Q: What does PBE+U give for calcium iron fluoride (CaFeF₄) (No. 140)?
A: The largest spin moment on one atom is 3.790 μB.

Q: What does rVV10 give for ordered W₀.₅Mo₀.₅Te₁.₂₅S₀.₂₅Se₀.₅ (No. 8) (+2.4% biaxial strain in the (100) plane, other dimensions held)?
A: The electron effective mass is 0.83 electron masses.

Task: estimate the DFT-PBEsol result for ordered In₀.₅Sc₀.₅N (No. 156) (on the lattice of InGaN2).
Answer: elastic constant C33 260.5 GPa and elastic constant C44 25.88 GPa

Q: What does DFT-PBE give for intermetallic Ni₂AlFe (No. 123) (-1.5% uniaxial strain along [001])?
A: The density of states within about 0.2 eV of the Fermi level is 0.801 states/eV per atom, the mean Fermi velocity is 3.114 10⁵ m/s, the spin polarisation near the Fermi level is -52.53 %, the largest spin moment on one atom is 2.770 μB, the energy relative to the unstrained cell is 0.464 meV/atom and the uniaxial stress, positive in tension is -0.851 GPa.

Q: What does DFT-PBEsol give for cesium cadmium bromide (Cs₃CdBr₅) (No. 140) (on the lattice of Cs3ZnBr5) (remark: doubtful)?
A: The hole mass (harmonic mean over directions) is 1.999 m_e.

Task: estimate the MACE-MPA-0 (machine-learned potential) result for titanium tantalum boride (TiTaB₂) (No. 166).
Answer: volume 11.8 Å³ per atom

Q: What does SevenNet-0+D3(BJ) (machine-learned potential) give for ZrSiN2O (Cc)?
A: The bulk modulus is 116 GPa.

Task: estimate the LDA (VWN) result for intermetallic Ni₂PdIn₃ (No. 65) (+2% biaxial strain in the (001) plane).
Answer: density of states within about 0.2 eV of the Fermi level 0.539 states/eV per atom